First-principles data

D022 NbAl3, manganese dopant on a niobium site, 1 in 9 by r2SCAN -> ΔE_sub 1.42 eV
Ag2ZnGeTe4 in I-4, vanadium dopant on a germanium site, 1 in 4 by B1WC -> theoretical maximum gap around the Fermi energy 0.671 eV, net magnetic moment of the simulation cell (spin only) 1 μ_B, largest atomic spin magnetic moment 1.768 μ_B
FePt2Ni2 in R3m, (11-20) surface, 5.3 Å film by r2SCAN+rVV10 -> E_vac − EF 4.76 eV
KMnCl3 in P4/mbm by BLYP (remark: not the ground state) -> E_form -1.78 eV per atom [lab value: KMnCl3 (phase not stated): formation enthalpy -223.4 kcal/mol (298 K, solution calorimetry)]
CdSn2O2Br2 in C2/m, two-dimensional (2D) nanosheet, 3 layers by rVV10 -> E_vac − E_CBM 3.97 eV
SrAu2AgAl2 in P-3m1, (11-20)-oriented surface, 8.8 Å film by TM -> E_vac − EF 3.94 eV
ordered SnMoS2.5Se1.5 in Cm, two-dimensional (2D) nanosheet, 2 layers by LDA (remark: doubtful) -> E_vac − E_VBM 5.42 eV
TiSb2P2 in Amm2 by r2SCAN -> volume per atom 21.6 Å3/atom
NaC2O2 in P2_1/c, nitrogen dopant on an oxygen site (4-fold site), 6.25% N by HSE06 -> lattice constant a 3.526 Å, unit cell dimension b 6.954 Å, c-axis lattice parameter 10.42 Å, ⟨dNN⟩ at the dopant site 1.240 Å, volumetric strain based on volume per atom 1.473 %
CaPdIn5 in P4/mmm, neutral nitrogen in an interstitial position, 28-atom cell, from the pure elements by HSE06 (remark: doubtful: it includes the strain energy of another functional's geometry) -> defect formation energy 0.98 eV
Sc3SeS2 in Immm, (001)-oriented surface, 22.2 Å film by SevenNet-0 (machine-learned potential) -> surface energy γ 0.96 J m⁻²
MgAgBi in P4/nmm by r2SCAN -> lattice constant a 4.512 Å, c-axis lattice parameter 6.936 Å
TiRh2Ge in I4/mmm by r2SCAN -> density 9.623 g/cm³, average nearest-neighbour interatomic distance 2.673 Å, average distance between Ge and its 12 nearest neighbours 2.715 Å
Fe3Ge in Pm-3m, Ag substituting for Fe, 1 in 24 by HSE06 -> mean density of states in a window of roughly ±0.4 eV centred on EF 0.324 states/eV per atom, spin polarization near the Fermi level -36.77 %, net magnetic moment of the simulation cell (spin only) 65.42 μ_B, largest atomic spin magnetic moment 3.071 μ_B
Y6ZrO12 in R-3 by PBEsol -> mean density of states in a window of roughly ±0.4 eV centred on EF 0.746 states/eV per atom
Mg3IrZn8 in Cm, neutral zinc-site vacancy (site 3 of 4), 36-atom cell, from the pure elements by LDA (remark: doubtful: it includes the strain energy of another functional's geometry) -> defect formation energy 1.03 eV
Sr3Zn3Ga in P-1, (010)-oriented surface, 11.1 Å film by HSE06 (remark: doubtful: it includes the strain energy of another functional's geometry) -> surface energy γ 0.37 J m⁻²
TaSnSSe3 in Pm, sheet, 1 layer by HSE06+D3(BJ) -> mean density of states in a window of roughly ±0.2 eV centred on EF 0.325 states/eV per atom
Sc5Pt4Sn in P4/mmm, titanium dopant on a scandium site (site 3 of 3), 1 in 20 by optB88-vdW -> mean density of states in a window of roughly ±0.4 eV centred on EF 0.752 states/eV per atom
CoSn2 in I4/mcm, platinum dopant on a tin site, 1 in 16 by HSEsol -> mean density of states in a window of roughly ±0.4 eV centred on EF 0.366 states/eV per atom
ordered HgS0.25Se0.5Te0.25 in Pmm2, phosphorus dopant on a selenium site, 1 in 8 by HSE06 -> theoretical E_LUMO − E_HOMO 0.000 eV
BaCoGe in P4/nmm by PBEsol -> net magnetic moment μ 0.05 μB/atom
TlIn4I5 in Immm, neutral iodine-site vacancy (site 1 of 3), 30-atom cell by PBEsol (remark: doubtful: the moment doesn't fit the electron count, so bands are partly filled on this k-mesh) -> net magnetic moment of the simulation cell (spin only) 0.667 μ_B, largest atomic spin magnetic moment 0.043 μ_B
ZrSe2I2 in C2/m by rVV10 -> CBM effective mass 0.82 mₑ
Sc6Ir3RhCu2 in Cm by r2SCAN -> volume per atom 16.8 Å3/atom
WV2IrO8 in Imm2 by MVS -> mean density of states in a window of roughly ±0.4 eV centred on EF 0.292 states/eV per atom, spin polarization near the Fermi level 91.90 %, largest atomic spin magnetic moment 1.602 μ_B
V2Pt2S3Se5 in P1, Sb substituting for V (next to 3 S and 3 Se), 1 in 4 by BEEF-vdW (remark: doubtful: the moment doesn't fit the electron count, so bands are partly filled on this k-mesh) -> net magnetic moment of the simulation cell (spin only) 3.842 μ_B, largest atomic spin magnetic moment 1.570 μ_B
Co4PdNi in P-6m2, (11-20)-oriented surface, 6.3 Å film by EAM (force field) -> surface energy γ 2.01 J m⁻²
YMn2B2 in I4/mmm, (100)-oriented surface, 6.9 Å film by HSE06 -> theoretical band gap Eg 0.00 eV
CaGeSeO6 in P312, (11-20)-oriented surface, 4.9 Å film by rVV10 -> E_vac − E_VBM 6.56 eV
ScNb2Si2 in P4/mbm, (100)-oriented surface, 10.3 Å film by HISS -> mean density of states in a window of roughly ±0.2 eV centred on EF 0.527 states/eV per atom
Pb2ZnO2Cl2 in C2/m, two-dimensional (2D) nanosheet, 2 layers by rev-vdW-DF2 -> E_vac − E_VBM 5.84 eV